Within PBEsol, B at an interstitial site in beta-silicon nitride (in the q = +1 charge state) (remark: its small supercell probably lowers the symmetry) is found to have a distance between B and its nearest N neighbour of 1.46 Å, a radial force constant of the shortest B–N pair of 19.3 eV/Å², a B–N distance (2nd to 3rd nearest N atoms) of 1.55 Å, a bond-stretching force constant between boron and each of its 2nd to 3rd closest nitrogen atoms of 9.0 eV/Å², a distance between B and its nearest Si neighbour of 2.33 Å and a radial force constant of the shortest B–Si pair of 6.0 eV/Å². Within r²SCAN, an In atom (bonded to 5 O and 1 H; to 6 O without the defect; 2.20 Å from the defect) at an O vacancy holding one H (charge +1; as H on metal; the missing O was bonded to 3 In and 1 Zn; nearest metals Zn at 2.0 Å, In at 2.2 Å, In at 2.2 Å, In at 2.7 Å and Zn at 3.3 Å) in amorphous In-Zn oxide (In:Zn = 1:1) (remark: such values missed their lab check, which had only other elements; a learned potential made the glass) is found to have a ¹¹⁵In quadrupolar coupling constant C_Q of -178 MHz and a quadrupole asymmetry parameter η of 0.28. The reaction N-H* + MoO2Cl2 → N-MoO2Cl* + HCl (first ligand exchange) on aminated monoclinic HfO2(001), with 3.8 bridging NH2 and 3.8 bridging OH per nm² (1.06 nm² simulation cell) was studied in RPBE//r²SCAN+rVV10 (remark: r2SCAN+rVV10 missed its lab check on barriers; a higher saddle may lie on the way; a lower path may exist), where its surface reaction barrier from the adsorbed reactant, E_act equals 1.25 eV, its apparent activation energy (TS relative to the separated reactants) equals 1.20 eV, its activation energy of the reverse reaction starting from an intermediate equals 0.61 eV and its maximum uphill energy along the full pathway through desorption, from any state to any later one equals 1.25 eV. Within PBEsol ΔSCF on HSE06 geometries, an O atom (bonded to 3 Al at 1.78 to 1.93 Å; 3.0 Å from the defect's centre; 5.3 Å into the amorphous Al2O3 from the interface at the Ga face (0001) of Al0.25Ga0.75N) at an O vacancy (charge +1; spin moment 1 μB; 4.8 Å into the amorphous Al2O3 from the interface at the Ga face (0001) of Al0.25Ga0.75N) in a stack of (0001) Al₀.₂₅Ga₀.₇₅N capped with Al₂O₃ (remark: atoms' shifts narrowly missed their lab check; one small model of the interface; the glass has partly ordered; the mean of any spin-split line; atoms move off their sites) is found to have an O 1s XPS peak shift toward higher binding energy from the average position inside the amorphous Al₂O₃ before the defect is introduced of 0.55 eV. Within HSE06, an oxygen divacancy in cubic yttria (lowest formation energy configuration for each q) (remark: not checked against measurements) is found to have a charge-state +1 relaxation volume, Fermi level pinned to the valence band edge of 1.7 Å^3 and a relaxation volume in charge state +1 with the Fermi level at the conduction band minimum of 6.4 Å^3. The reaction 1/2 F2(g) → F(surface) on F-adsorbed diamond(100) (θ = 7.9 F/nm², clean starting surface: 2×1, symmetric dimers) (in-plane supercell area: 1.01 nm2) was studied in RPBE//r²SCAN+rVV10 (remark: r2SCAN+rVV10 missed its lab check on metals; r2SCAN+rVV10's magnetism here may be an artefact), where its average ΔE of reaction over the coverage range from zero to the present coverage equals -3.48 eV and its average reaction energy from 4.0 per nm² to this coverage equals -3.47 eV. Within r²SCAN with HSE06 band edges, Hf incorporated on the Be sublattice in wurtzite beryllia (at the chemical-potential limit giving the lowest formation energy, Δμ(Hf) = -0.06 eV, Δμ(Be) = -0.28 eV (elemental references)) (remark: not converged with the cell's size; not checked against measurements) is found to have a formation energy at the VBM for charge state +1 of 1.08 eV, a formation energy at the VBM for charge state 0 of 8.01 eV, a formation energy at the VBM for charge state -1 of 15.96 eV and a formation energy at the VBM for charge state -2 of 24.46 eV. The recoil ejection of SiH from the surface of Si(100)-(2×1) surface with all dimers doubly occupied by H (one per dimer atom) (kick 25° from the outward normal at a random open azimuth to the group SiH as a whole, which has 3 Si-Si bonds to the surface and whose Si lies 1.39 Å below the highest atom, 1.18 nm² cell at 0 K) was studied in PBEsol on r²SCAN geometries (remark: the same calculation in r2SCAN missed its lab check on differences between elements' cohesive energies), where its energy required to fully detach neutral SiH without re-optimisation of either fragment equals 7.16 eV. Within rev-vdW-DF2 on r²SCAN+rVV10 geometries, the reaction Si-H + H2O → Si-OH + H2 of one molecule with one Si-H bond in a-SiN:H with 20 at.% H (Si₄₄N₆₂H₂₆ model) (single 1.48 Å bond chosen as typical, d(Si–H) = 1.48 Å and d(Si–N) = 1.73, 1.74, 1.81 Å at the attacked Si, leaving H coordinated to 1 Si) (remark: barely checked against measurements; the glass is a bond-switching model; probably about 0.2 eV too low, to judge by coupled cluster on molecules) is found to have a transition-state energy relative to the gas-phase molecule and pristine glass of 1.73 eV and an activation energy Ea from the lowest-energy pre-reaction state at the bond of 2.28 eV. Within B3LYP-D4/C-PCM, the transition state in the aqueous cleavage of the P-O bond of PO(OH)2-OPO(OH)2 (a cluster model of phosphosilicate glass) by water (3 further explicit waters, in pure water, direct path with no adduct; at this point: P-O forms, P-O breaks and 3 H transfers) is found to have a length of the P–O bond to the leaving group of 1.848 Å, an imaginary frequency magnitude of 630 1/cm, an internuclear distance of the nascent P–O bond of 1.782 Å and an entering group–reaction centre–leaving group angle of 172 °. Within PBEsol at r²SCAN's lattice, F incorporated on the N sublattice in wurtzite gallium(III) nitride [P6₃mc] (q = +2, C3v) is found to have a F–Ga separation averaged over 4 neighbours of the defect's fluorine atom (72-site supercell, single-k-point sampling) of 2.212 Å. Within LAK on r²SCAN geometries, an H atom (neighbours Zn at 1.78 Å (which has 4 O); nearest O at 2.42 and 2.59 Å) with the most spin in its sphere at interstitial H (charge 0; as H on metal; nearest metals Zn at 1.8 Å, Zn at 2.7 Å, Ga at 3.0 Å, Ga at 3.3 Å and Ga at 3.3 Å) in am-InGaZnO₄ (remark: a learned potential made the glass; this form is never the stable one in HSE06) is found to have an isotropic part of the ¹H hyperfine tensor of 1104 MHz, a weakest principal hyperfine coupling to the hydrogen-1 nucleus of 1102 MHz, a ¹H hyperfine coupling tensor principal component (intermediate in magnitude) of 1104 MHz and an A_max(¹H) (hyperfine principal value of largest magnitude) of 1106 MHz. Within harmonic transition-state theory on optB88-vdW//rev-vdW-DF2, the reaction CH3C(C)CHC(C)CH2* → CH3C(C)CH* + CH2CC* on Ru(10-15) (remark: the same calculation in rev-vdW-DF2 missed its lab check on barriers) is found to have a decadic logarithm of the forward rate coefficient in s⁻¹ at 200 °C of 1.6, a decadic logarithm of the forward rate coefficient in s⁻¹ at 300 °C of 3.8, a decadic logarithm of the forward rate coefficient in s⁻¹ at 400 °C of 5.3 and a log10 of the reverse rate coefficient in s⁻¹ per surface site at 300 °C, for unit coverages of the reacting species of 4.1. Within scalar-relativistic r²SCAN, an isolated V⁰–Ni⁰ atom pair (state: lowest found, energy reference: free atoms) (remark: not checked against measurements) is found to have an interatomic potential energy U(r) at r = 0.5 Å of 1099.8 eV, an interatomic potential energy U(r) at r = 0.6 Å of 559.8 eV and an interatomic potential energy U(r) at r = 0.7 Å of 304.7 eV. Within CCSD(T)//ωB97X-D3(BJ), the gas-phase dissociative ionization e⁻ + HN3 → N2H⁺ + N + 2 e⁻ (parent molecule: hydrazoic acid) is found to have a minimum energy thermochemically required for the reaction at 0 K of 12.44 eV. an isolated As⁰–Os⁰ atom pair (state: lowest found, energy reference: free atoms) was studied in scalar-relativistic Hartree-Fock (remark: not checked against measurements; lacks spin-orbit coupling, which matters here), where its interatomic potential energy U(r) at r = 1.6 Å equals 12.47 eV, its interatomic potential energy U(r) at r = 1.8 Å equals 4.293 eV and its interatomic potential energy U(r) at r = 2 Å equals 1.056 eV.